Simulation summary

compound & system & functional & remark & result \\
\hline
fcc Cu(111) / Ta-terminated CuAl2-type Ta2Si(110) junction & sequence from the lowest layer up, 4:1 near-coincidence of surface cells, strains within 0.2%, 29° rotation between one crystal's close-packed rows and the next's & r2SCAN & an idealized interface; a lower structure may exist & net charge per unit area of the bottom Cu from Bader analysis -2.6 e/nm²; net Bader charge per area of the upper Ta$_{2}$Si 2.6 e/nm² \\
fcc-Cu(111)/B20-RhSi(001) interface & sequence from the lowest layer up, 15:4 near-coincidence of surface cells, strains within 2.4%, 6° rotation between one crystal's close-packed rows and the next's & r2SCAN & an idealized interface & net charge per unit area of the bottom Cu from Bader analysis 0.4 e/nm²; net Bader charge per area of the upper RhSi -0.4 e/nm² \\
fcc Cu(111) / Nb-terminated A15 Nb3Al(001) junction & sequence from the lowest layer up, 15:3 near-coincidence of surface cells, strains within 1.7%, 16° rotation between one crystal's close-packed rows and the next's & r2SCAN & an idealized interface & net charge per unit area of the bottom Cu from Bader analysis -5.8 e/nm²; net Bader charge per area of the upper Nb$_{3}$Al 5.8 e/nm² \\
fcc Cu(111) / ~10 Å melt-quenched Ta$_{3}$SiN$_{2}$ / fcc Cu(111) junction & lowest-energy of 3 small cells, bottom to top, close-packed rows parallel, twin-related leads & r2SCAN & a learned potential made the glass & net charge per unit area of the bottom Cu from Bader analysis -1.4 e/nm²; net sheet charge density of the Ta$_{3}$SiN$_{2}$ (Bader partitioning) 4.1 e/nm²; Bader charge transfer per unit area, top Cu (positive when this Cu donates electrons) -2.6 e/nm² \\
Cu(111) (A1)/Ru(10$\bar{1}$0) (A3) heterojunction & sequence from the lowest layer up, 10:5 near-coincidence of surface cells, strains within 1.8%, 19° rotation between one crystal's close-packed rows and the next's & r2SCAN & an idealized interface & net charge per unit area of the bottom Cu from Bader analysis 0.4 e/nm²; Bader charge transfer per unit area, top Ru (positive when this Ru donates electrons) -0.4 e/nm² \\